amorphous In-Zn oxide (In:Zn = 2:1), O vacancy with one H 3.1 Å away (charge 0; as H on metal; the missing O was bonded to 3 In and 1 Zn; the metals nearest to the vacant site are In at 1.8 Å, In at 2.2 Å, In at 2.2 Å, In at 3.4 Å and In at 3.5 Å)
functional: HSE06 hybrid DFT
remark: not checked against measurements; a learned potential made the glass; the structure isn't a minimum in HSE06
energy relative to the average of the two neighboring charge states (positive if this form is never stable): 1.90 eV